DFT results

## bare Ru(0001) surface, reaction Mo(NtBu)2(NMe2)2 → C12H29MoN4* + H* (by C-H scission; Mo(NtBu)2(NMe2)2 = bis(tert-butylimido)bis(dimethylamido)molybdenum), surface cell area 1.57 nm², p = 10 Pa
transition-state theory on optB88-vdW//r2SCAN+rVV10 results
remark: r2SCAN+rVV10 missed its lab check on sticking probabilities; with estimated vibrations
activation energy for reaction out of the adsorbed state from the Arrhenius equation at 250 °C: 0.36 eV
log10 of the surface reaction rate constant relative to the adsorbed state, k in s⁻¹, T = 250 °C: 10.5
log10 of the back-reaction rate constant in s⁻¹ at 250 °C: 4.3
log10 of the reactive sticking coefficient at 250 °C: 0.0

## amorphous WO3 with an OH density of 4.1 nm⁻², as a model of native W oxide, reaction OH* + EtOH → OEt* + H2O (EtOH = ethanol), surface cell area 1.46 nm², p = 10 Pa
transition-state theory on rev-vdW-DF2//r2SCAN+rVV10 results
remark: this method missed its lab check on sticking probabilities; one patch of a glass that a learned potential made
activation energy for reaction out of the adsorbed state from the Arrhenius equation at 250 °C: 1.30 eV
log10 of the surface reaction rate constant relative to the adsorbed state, k in s⁻¹, T = 250 °C: 0.6
log10 of the back-reaction rate constant in s⁻¹ at 250 °C: 9.0
log10 of the reactive sticking coefficient at 250 °C: -9.8